Simulation summary

* Rb2CdSbH (010) (P21/m, #11), t_film = 4.7 Å: PBEsol surface energy 0.31 J/m2
* Pd2Ni6N (111) (Fm-3m, #225), t_film = 4.2 Å: r2SCAN+rVV10 work function 5.24 eV
* Ta2V3Sn (P63/mmc, #194), Ga on the Sn site, doped with 16.7% gallium: MS-PBEl density of states within about 0.4 eV of the Fermi level 1.103 states/eV per atom
* Sr3Sn2O7 (Cmcm, #63), Ag on the Sr site (8-fold site), 1 in every 6 substituted: MS0 (remark: doubtful: it includes the strain energy of another functional's geometry) substitution energy 7.13 eV
* aluminium (110) (I4/mmm, #139), t_film = 22.0 Å: AM05 (remark: doubtful: it includes the strain energy of another functional's geometry) surface energy 1.21 J/m2; vs observed: Al (phase not stated): mean surface energy = 1.08 J/m² (at melting point)
* Ag2CuIn4 (C2/m), (110) surface, 12.2 Å film: HSE12s (remark: doubtful) density of states within about 0.2 eV of the Fermi level 0.377 states/eV per atom
* Mg2CdHgTe4 (P3m1, #156): PBEsol formation energy -0.54 eV/atom
* La3PdGa3Ge2 (10-10) (P-62m, #189), t_film = 6.3 Å: HSE06 calculated band gap 0.00 eV
* Hf5TaAg2 (P-4m2, #115): r2SCAN formation energy 0.10 eV/atom
* Ba2Au3Sn4As (P-4m2), neutral Au interstitial, 30-atom cell: r2SCAN+SOC density of states within about 0.4 eV of the Fermi level 0.339 states/eV per atom
* Hf3Ge2 (P4/mbm, #127), Na on the Hf site (4-fold site), 1 in every 18 substituted: rMS-RPBEl (remark: doubtful: it includes the strain energy of another functional's geometry) substitution energy 2.45 eV
* Hf8C3N4 (C2/m, #12): r2SCAN density of states within about 0.4 eV of the Fermi level 0.232 states/eV per atom
* Ag3Br2Cl2 (P-1, #2), I on the Br site, 1 in every 10 substituted: GFN1-xTB (tight binding) density of states within about 0.4 eV of the Fermi level 0.384 states/eV per atom
* Pd8Au3 (C2/m): EAM (force field) volume 15.3 Å³/atom
* InAlAsSb (P3m1), neutral Al vacancy, 36-atom cell: r2SCAN mean outward shift of the defect site's first shell of neighbours -0.214 Å, largest shift of a host atom 0.334 Å
* CrAsSe (Pca21, #29), neutral Se-on-Cr antisite, calculated in a cell of 24 atoms: PBEsol net spin moment of the cell 20 μB, largest spin moment on one atom 2.877 μB
* Ca10N4SeS3 (P1): vdW-DF3-opt2 mean electron effective mass 0.33 m_e
* Ag4SnBi (F-43m), Sb substituting for Bi, 1 in 4: PET-OMat-S (machine-learned potential) substitution energy 0.18 eV
* Ba2Ti3Se8 (C2/m), (110) surface, 6.6 Å film: sX-LDA calculated smallest direct gap 1.234 eV
* Mg3RhCu2, (110)-oriented film, roughly 9 Å in thickness, outermost Mg sites occupied by Zn: HSEsol (remark: doubtful) density of states within about 0.2 eV of the Fermi level 0.363 states/eV per atom
* Ni5SnGe (P4/mmm), Si substituting for Ge, 1 in 4: PBEsol substitution energy -0.75 eV
* zinc-blende SiGe, Li on the Si site, 1 in every 27 substituted: PBEsol (remark: doubtful) net spin moment of the cell 0.243 μB, largest spin moment on one atom 0.017 μB
* TiVAl2 (I4/mmm, #139), neutral vacancy on the Al sublattice, calculated in a cell of 36 atoms: r2SCAN mean outward shift of the defect site's first shell of neighbours -0.017 Å, largest shift of a host atom 0.068 Å
* AuPb3 (101) (I-42m, #121), t_film = 8.0 Å: HSE12s (remark: doubtful) density of states within about 0.2 eV of the Fermi level 0.387 states/eV per atom